Calculated properties

compound, space group, system, functional, remark, result
AgHg2InS4, I-42m, "Bi replacing Hg, 1-in-8 replacement", r2SCAN, -, cell parameter a 5.967 Å; c 11.66 Å; average distance from the dopant site to its 4 nearest neighbors 2.720 Å; lattice volume change on a per-atom basis 2.484 %
Pb2STe, P1, "Se replacing S (site 2 of 3), 1-in-6 replacement", AM05, doubtful: it includes the strain energy of another functional's geometry, substitution energy -0.1 eV
Ca2GaZn7, P-4m2, -, HSE06, -, average DOS within approximately ±0.4 eV of the Fermi level 0.384 states/eV per atom
MoNb3W4, P4mm, -, PBEsol, -, lowest ω_opt(Γ) (< 0 if imaginary) 63.02 cm-1
FI2La, P63/mmc, "2D sheet, layer count 1", r2SCAN+D3(BJ), -, average nearest-neighbor distance 2.903 Å; out-of-plane distance between the outermost atoms 4.461 Å; cell parameter a 4.286 Å
Ba2WAlO6, I4/mmm, "neutral O interstitial, 30-atom cell", PBEsol, doubtful: this method may have relaxed the cell to another structure than the given one, average DOS within approximately ±0.4 eV of the Fermi level 0.284 states/eV per atom
Ag3Te(100) surface, I4/mmm, 10.7 Å thin film, PBEsol, -, average DOS within approximately ±0.2 eV of the Fermi level 0.182 states/eV per atom
Ni2RuSi4W2, P3m1, -, r2SCAN, -, cell parameter a 3.919 Å; c 9.949 Å; theoretical density 8.765 g cm⁻³; average nearest-neighbor distance 2.389 Å; smallest interatomic separation 2.329 Å
Hf2PdSi2, Immm, "Al replacing Si, 1-in-16 replacement", r2SCAN, -, cell parameter a 3.795 Å; b 5.379 Å; c 8.114 Å; average distance from the dopant site to its 3 nearest neighbors 2.421 Å; lattice volume change on a per-atom basis 0.520 %
Cr2P4RhRu, Pm, -, PBEsol+DMFT, not the ground state, largest paramagnetic-state d-shell local moment at long times 0.762 Bohr magnetons; maximum short-time (τ = 0) d-shell moment 2.037 Bohr magnetons; quasiparticle mass enhancement 1/Z 1.717
nickel monogermanide(10-10) surface, P6/mmm, 10.0 Å thin film, LDA, -, work function φ 4.9 eV
Mg3O7Zn4, C2, -, DSH, -, theoretical largest eigenvalue gap in the neighborhood of the Fermi level 5.109 eV; theoretical energy of the lowest unoccupied state relative to the highest occupied state 5.109 eV
HfTaCN, R-3m, "(11-20) surface, 6.3 Å film", r2SCAN, -, surface energy 3.1 J/m2
Mg4NiO5, C2/m, "(100) surface, 4.3 Å film", HSE06, -, maximum atom-resolved spin moment 1.396 Bohr magnetons
wurtzite magnesium telluride, -, "Ge replacing Te, 1-in-18 replacement", LDA, -, total magnetization of the cell 2 Bohr magnetons; maximum atom-resolved spin moment 0.289 Bohr magnetons
MnFe2PtNi2, Pm, -, r2SCAN, -, formation energy per atom -0.2 eV/atom
GaNi7P2, I4/mmm, "neutral vacant Ni site (10-fold site), 50-site supercell, all Δμ = 0 relative to the elemental phases", LDA, doubtful: it includes the strain energy of another functional's geometry, energy of formation 1.2 eV
AlHfPd5, P4/mmm, "Au replacing Pd (12-fold site), 1-in-20 replacement", PBEsol, -, average DOS within approximately ±0.4 eV of the Fermi level 0.166 states/eV per atom
Ti5Ru6Zn, Immm, "neutral Zn-on-Ru antisite (next to 6 Ru, 6 Ti and 2 Zn), 24-atom cell", r2SCAN, -, average outward displacement of the defect's nearest neighbors 0.015 Å; maximum atomic displacement in the host lattice 0.087 Å
HfMgSc2(110) surface, P4/mmm, 11.3 Å thin film, WC, doubtful: it includes the strain energy of another functional's geometry, surface energy 1.4 J/m2
LaNi3GaB, P-31m, "neutral La vacancy (next to 6 B, 2 La and 12 Ni), 36-atom cell", HSE06, -, average DOS within approximately ±0.4 eV of the Fermi level 0.336 states/eV per atom
Ba2MgO6Ru, Fm-3m, "Mn replacing Ru, 1-in-4 replacement", HSE06, not the ground state, substitution energy 0.0 eV
O8Pb2Ti3, C2/m, -, PBEsol, -, transverse wave speed cT in a polycrystalline solid 2.501 km s⁻¹; Debye temperature ΘD from the average sound velocity 349.7 K
CsNa2Se4Ta, I-42m, -, PBEsol, -, bulk modulus K 19 GPa
Sr4MgZn3, Pmm2, -, r2SCAN, -, cell parameter a 4.698 Å; b 4.778 Å; c 11.91 Å
Ca2Ge3MgPt4, C222, "neutral vacant Pt site (site 2 of 3), supercell size: 30 atoms", vdW-DF2, -, average DOS within approximately ±0.4 eV of the Fermi level 0.477 states/eV per atom
PbSe9Sn3Sr2, C2, -, MACE-MPA-0 (machine-learned potential), -, "highest phonon frequency at q = 0 for the cell used in the calculation 163.2 cm-1; energy of mixing ΔE_mix (reference states: PbSnSe3 and SrSnSe3, both in space group Amm2) 0.564 meV per atom"
chalcopyrite copper gallium ditelluride, I-42d, "Zr replacing Cu, 1-in-8 replacement", r2SCAN, "doubtful: the moment doesn't fit the electron count, so bands are partly filled on this k-mesh", total magnetization of the cell 2.151 Bohr magnetons; maximum atom-resolved spin moment 0.963 Bohr magnetons
eta-carbide-type Ni2OTi4, -, "Sn replacing Ti (16-fold site), 1-in-16 replacement", PBEsol, -, average DOS within approximately ±0.4 eV of the Fermi level 1.001 states/eV per atom; spin polarization near EF 1.79 %; total magnetization of the cell 1.962 Bohr magnetons; maximum atom-resolved spin moment 0.237 Bohr magnetons
Ir2LaMg4, P42/mnm, -, PBEsol, -, average DOS within approximately ±0.4 eV of the Fermi level 0.396 states/eV per atom; Voigt–Reuss–Hill shear modulus 30.73 GPa; VRH Young's modulus 81.59 GPa; c11 107.0 GPa; c12 47.32 GPa; c13 76.32 GPa
L12 Pd3V(111) surface, -, 11.1 Å thin film, optB86b-vdW, -, work function φ 5.1 eV
PdSbSr(11-20) surface, P-6m2, 6.8 Å thin film, HSE06, -, theoretical band gap 0.0 eV